LaRe$_2$B$_2$ [No. 139] by WC+SOC -> density of states within about 0.2 eV of the Fermi level 0.492 states/eV per atom
LaPtSn$_2$Si [No. 107] by HSE06 -> bulk modulus 95 GPa